Calculated properties

Crystal; System; Theory; d(In–Ge) at the TS (bond formed) [Å]; d(C–Ge) at the TS (bond formed) [Å]; R(In-C) in the transition-state geometry, bond broken [Å]; Lower bound on the magnitude of the imaginary frequency at the transition state [cm⁻¹]
otherwise hydrogen-terminated Ge(110) surface; reaction In(CH3)3(g) → In(CH3)2* + CH3* (dissociative adsorption) at two bonded surface atoms (bare Ge and bare Ge), lateral cell area of 1.36 nm²; r2SCAN+rVV10; 2.83; 2.59; 2.35; 180